Computed values

1. Si-H bond oxidation by HO$_2$⁻ in water (Si cluster model Si(SiH$_3$)$_3$-H), etchant 1 mol dm⁻³, 1 additional explicit solvent water, stepwise oxidation: DLPNO-CCSD(T)/CBS//B3LYP-D4 plus ωB97M-V/SMD solvation (remark: this method missed its lab check; the change with temperature is unreliable; with so few waters the barrier may be far off) log10 of the Eyring rate per bond in s⁻¹ (80 °C, 1 mol/L of etchant) 1.3
2. the aqueous cleavage of the Ga-As bond of Ga(OH)2(H2O)-AsH2 (a cluster model of GaAs) by HF, no further explicit waters, etchant at 1 mol/L, a path on which the metal first binds the new group: PBE0-D3(BJ)/SMD//B3LYP-D4 (remark: this method missed its lab check; the change with temperature is unreliable; the metal has fewer neighbors than in many solids, so may react far more easily than its film; the metal may hold too few waters; ωB97M-V's barriers on metals are below measured ones) log10 of the Eyring rate per bond in s⁻¹ (80 °C, 1 mol/L of etchant) 1.3
3. F⁻/NH$_4$⁺-driven aqueous cleavage of the Si-N bond in the SiO_xN_y model cluster Si(OSiH$_3$)$_3$-NHSiH$_3$, 3 additional explicit water molecules, 1 M preassociated etchant, associative pathway: LC-ωPBE-D3(BJ)/SMD//B3LYP-D4 (remark: this method missed its lab check; the change with temperature is unreliable; ωB97M-V's Si-N barriers are far below those from measured etch rates) log10 of the Eyring rate per bond in s⁻¹ (80 °C, 1 mol/L of preassociated etchant) 3.3
4. Ge–Ge bond scission in Ge(GeH$_3$)$_3$-GeH$_3$ (Ge cluster model) by aqueous OH⁻ in the presence of N(CH$_3$)$_4$⁺, 3 additional explicit water molecules, 1 M preassociated etchant, direct pathway without adduct formation: PBE0-D3(BJ)/SMD//B3LYP-D4 (remark: this method missed its lab check; the change with temperature is unreliable; ωB97M-V's barriers for Ge and SiGe are far above those from measured etch rates) log10 of the Eyring rate per bond in s⁻¹ (80 °C, 1 mol/L of preassociated etchant) -4.5
5. aqueous acid attack by H$_3$O⁺ on cluster-modeled Ta$_2$O$_5$ (TaO(OH)$_2$-OTaO(OH)$_2$) with hydrolytic Ta-O bond rupture, explicit solvation by 3 extra waters, 1 molar etchant, hydrolytic mechanism: r2SCAN-D4/SMD//B3LYP-D4 (remark: this method missed its lab check; the change with temperature is unreliable; the metal has fewer neighbors than in many solids, so may react far more easily than its film; the metal may hold too few waters; ωB97M-V's barriers on metals are below measured ones; forms with a further bridge, which can be much lower, were left out) log10 of the Eyring rate per bond in s⁻¹ (80 °C, 1 mol/L of etchant) 2.6, log10 of the Eyring rate per bond in s⁻¹ (160 °C, 1 mol/L of etchant) 4.4
6. wet acid-etch step hydrolysing the In-O bond of In(OH)$_2$(H$_2$O)-OSi(OH)$_3$, a cluster model of In silicate, with H$_3$O⁺ in water, explicit solvation by 3 extra waters, 1 molar etchant, hydrolytic mechanism: ωB97M-V/C-PCM//B3LYP-D4 (remark: this method missed its lab check; the change with temperature is unreliable; a lower path may exist; the metal has fewer neighbors than in many solids, so may react far more easily than its film; the metal may hold too few waters; ωB97M-V's barriers on metals are below measured ones; forms with a further bridge, which can be much lower, were left out) log10 of the Eyring rate per bond in s⁻¹ (80 °C, 1 mol/L of etchant) 5.9, log10 of the Eyring rate per bond in s⁻¹ (160 °C, 1 mol/L of etchant) 7.0
7. breaking of the silicon-silicon bond in SiH$_2$(SiH$_3$)-SiH$_3$ (a molecular model of silicon) by the OH⁻ ion in water, 2 extra explicit H2O, [etchant] = 1 M, associative pathway: r2SCAN-D4/SMD//B3LYP-D4 (remark: this method missed its lab check; the change with temperature is unreliable) log10 of the Eyring rate per bond in s⁻¹ (80 °C, 1 mol/L of etchant) 5.6
8. Si-Si bond of Si(OH)$_2$-Si on an edge of an H-terminated ten-atom silicon cluster (a (100) surface model), oxidized by H$_2$O$_2$ in the presence of NH$_3$ in water, stepwise oxidation by 1 molar preassociated etchant with 3 added explicit waters: r2SCAN-D4/SMD//B3LYP-D4 (remark: this method missed its lab check; the change with temperature is unreliable) log10 of the Eyring rate per bond in s⁻¹ (80 °C, 1 mol/L of preassociated etchant) 5.6